{"compound": "sapphire (Al2O3)", "system": "interstitial rhodium atom, charge 0, spin 1/2, about C1 symmetry, nucleus: O with 4 Al at 1.82 to 2.20 Å and 1 Rh at 2.10 Å, 2.1 Å from the atom with the most spin", "method": "DFT-HSE06", "¹⁷O HFC principal value Aii (lowest in magnitude) [MHz]": -24.4, "¹⁷O HFC principal value Aii (second largest in magnitude) [MHz]": -25.1, "largest-magnitude principal value of the ¹⁷O hyperfine tensor [MHz]": -55.8, "core spin-polarisation contribution to A_iso(¹⁷O) [MHz]": 7.39}